Calculated properties

Calculations on the SrAl₂O₄(1 0 0) surface in P2₁ with DFT (r2SCAN) yield a surface formation energy of 1.31 J m⁻².